Calculations on Pt3Pd3La4Ca2 (space group I4/mmm) with r²SCAN+SOC yield an average DOS within approximately ±0.4 eV of the Fermi level of 0.527 states/eV per atom. Calculations on Ru4Nb5Hf3 (space group I4/mmm) (uniaxial [001] strain of -1%) with r2SCAN yield an average DOS within approximately ±0.4 eV of the Fermi level of 0.717 states/eV per atom, a ΔE vs. the undeformed cell of 0.713 meV atom⁻¹ and a uniaxial stress (tension positive) of -1.247 GPa. With HSE12s, we obtain for Ta5Si (space group P2/m) (remark: doubtful) an average DOS within approximately ±0.4 eV of the Fermi level of 0.566 states/eV per atom. Calculations on Au5Ge (space group P-1) with rMS-RPBEl yield an average DOS within approximately ±0.4 eV of the Fermi level of 0.333 states/eV per atom.